Computed values

crystal	space group	case	method	result
Cu2Pt3Rh	P4/mmm, tetragonal	-	DFT (r2SCAN)	maximum ρλ over the transport axes 10.8 ×10⁻¹⁶ Ω m²; degree of transport spin polarisation 15 %
AlScMgS4	Imma, orthorhombic	-	DFT (r2SCAN)	average volume per atom 20 Å3/atom
WAgCa2O6	P21/c, monoclinic	-	DFT (r2SCAN)	E_above_hull 77 meV per atom; cohesive energy per atom 5.56 eV/atom; crystal density 6.20 g cm⁻³; spin-orbit-corrected formation energy per atom -2.353 eV/atom
Ta4Ru5Sn	P4/mmm	-	DFT (r2SCAN)	imaginary part of the interband dielectric function at 0.5 eV 65; imaginary part of the interband dielectric function at 0.75 eV 43; imaginary part of the interband dielectric function at 1 eV 30; imaginary part of the interband dielectric function at 1.25 eV 20; imaginary part of the interband dielectric function at 1.5 eV 14; imaginary part of the interband dielectric function at 2 eV 20
ThPoS	Pnma, orthorhombic	-	r²SCAN+rVV10	energy separation between the two highest valence bands 0.17 eV
Ba3BiI3	Pm-3m	-	r²SCAN+rVV10	mean atoms-in-molecules (AIM) charge on Ba 1.40 e; mean atoms-in-molecules (AIM) charge on Bi -1.82 e; mean atoms-in-molecules (AIM) charge on I -0.80 e
Au6Pd2Nb	C2/m, monoclinic	-	DFT (r2SCAN)	niobium 4d density of states at the Fermi energy per eV per niobium atom 2.20; palladium 4d density of states at the Fermi energy per eV per palladium atom 0.45; gold 5d density of states at the Fermi energy per eV per gold atom 0.15
Au3PtPd8	P-1, triclinic	-	DFT (r2SCAN)	mean atoms-in-molecules (AIM) charge on Pd 0.06 e; mean atoms-in-molecules (AIM) charge on Pt -0.17 e; mean atoms-in-molecules (AIM) charge on Au -0.11 e
V6BaO11	Cmcm, orthorhombic	-	r²SCAN+U shifted to the HSE06 gap	calculated E_onset − Eg 0.07 eV; direct optical absorption onset E_onset at 10 μm⁻¹ 1.60 eV; absorption coefficient at 589 nm from direct transitions 45 per μm; ideal solar cell efficiency for a 0.5 μm thick absorber with direct absorption only 30.8 %
La3Ni2Ir7	R-3m	-	DFT (r2SCAN)	average volume per atom 18 Å3/atom
Ba3Ge4P6	P21/m, monoclinic	-	r²SCAN+rVV10	occupied P 3p band centre relative to the VBM -2.37 eV
Cd2Fr2O3	C2/m, monoclinic	-	DFT (r2SCAN)	E_above_hull 2 meV per atom; crystal density 7.55 g cm⁻³; spin-orbit-corrected formation energy per atom -1.188 eV/atom
NiCoMg	Amm2, orthorhombic	-	DFT (r2SCAN)	density of states at the Fermi level 0.62 per eV per atom
Ni7Cr3	C2/m, monoclinic	-	DFT (r2SCAN)	maximum ρλ over the transport axes 27.3 ×10⁻¹⁶ Ω m²
In9Au11	C2/m, monoclinic	-	DFT (r2SCAN)	formation enthalpy -0.2 eV/atom
C8H12Cl6N6O2Sn	P-1	119Sn Mössbauer spectrum	r²SCAN+rVV10	Sn Mössbauer isomer shift with respect to CaSnO3 or SnO2 0.65 mm/s; electric quadrupole splitting at the tin nucleus -0.25 mm/s; EFG tensor eigenvalue Vzz for Sn 2.84 ×10²¹ V/m²; EFG asymmetry parameter η at the Sn site 0.69
ZnMoVTi	P4mm, tetragonal	-	DFT (r2SCAN)	Zn 3d electron count per atom (filled states) 9.9; normalized first moment of the occupied Zn 3d projected density of states about EF -7.20 eV
C14H15NO2	Aea2, orthorhombic	-	r²SCAN+rVV10	absolute value of the nuclear quadrupole coupling constant of nitrogen 5.50 MHz; highest ν_NQR(N) 4.23 MHz
Pb2BrCl3	P3m1	-	r²SCAN+rVV10 shifted to the HSE06 gap	long-wavelength refractive index 2.07; ε∞ 4.30; refractive index at 589 nm 2.15; optical anisotropy Δn in the long-wavelength limit 0.114; optical anisotropy Δn (589 nm) 0.126; Abbe number 19
NpMgCsF6	Imma, orthorhombic	-	DFT (r2SCAN)	dNN(Mg–F) 1.99 Å; dNN(Np–F) 2.34 Å; dNN(Cs–F) 3.01 Å
Pt2Hf3Mg	Pmc21, orthorhombic	-	DFT (r2SCAN)	hafnium 5d density of states at the Fermi energy per eV per hafnium atom 0.86; platinum 5d density of states at the Fermi energy per eV per platinum atom 0.14
RhRbCsF6	P3m1, trigonal	-	hybrid DFT (HSE06)	calculated Eg (direct) 2.40 eV
YAg3Pd4O12	Im-3	-	DFT (r2SCAN)	imaginary part of the interband dielectric function at 0.5 eV 22; imaginary part of the interband dielectric function at 0.75 eV 6.4; imaginary part of the interband dielectric function at 1 eV 4.7; imaginary part of the interband dielectric function at 1.25 eV 7.4; imaginary part of the interband dielectric function at 1.5 eV 10; imaginary part of the interband dielectric function at 2 eV 13
K4CaSi3O9	Ama2	-	r²SCAN shifted to the HSE06 gap	long-wavelength refractive index 1.59; ε∞ 2.52; refractive index at 589 nm 1.60; optical anisotropy Δn in the long-wavelength limit 0.004; optical anisotropy Δn (589 nm) 0.004; Abbe number 68
CoMgLa4	C2/c, monoclinic	-	DFT (r2SCAN)	density of states at the Fermi level 0.95 per eV per atom
CrVS4	P-6m2	-	r²SCAN+rVV10	formation enthalpy -0.9 eV/atom
ZnAg2LiCl6	P1, triclinic	-	DFT (r2SCAN)	imaginary part of the interband dielectric function at 0.5 eV 1.3; imaginary part of the interband dielectric function at 0.75 eV 1.9; imaginary part of the interband dielectric function at 1 eV 1.1; imaginary part of the interband dielectric function at 1.25 eV 1.2; imaginary part of the interband dielectric function at 1.5 eV 0.89; imaginary part of the interband dielectric function at 2 eV 2.1
AuPdSb2	P-3m1, trigonal	-	DFT (r2SCAN)	bulk elastic modulus 99 GPa
Ni2Ba3Sb4	C2/m, monoclinic	-	r²SCAN+rVV10	wavelength of the reflectance dip 410 nm; reflectance at the local minimum of the reflection spectrum 32 %
BiCsSe2	R-3m, rhombohedral	-	r²SCAN+rVV10 shifted to the HSE06 gap	calculated E_onset − Eg 0.60 eV; direct optical absorption onset E_onset at 10 μm⁻¹ 2.49 eV; absorption coefficient at 589 nm from direct transitions 0.19 per μm; ideal solar cell efficiency for a 0.5 μm thick absorber with direct absorption only 13.0 %
Ag2K2Te3	Cmcm, orthorhombic	-	r²SCAN+rVV10	CIELAB lightness L* 57; CIELAB a* (+ red, − green) -1; yellowness (b*) -1; C* (CIELAB color) 1
Sr3Ce2UN6	C2/m	-	DFT (r2SCAN)	mean Sr Bader volume 17.7 Å3; mean Ce Bader volume 17.8 Å3; mean U Bader volume 16.6 Å3; mean N Bader volume 16.5 Å3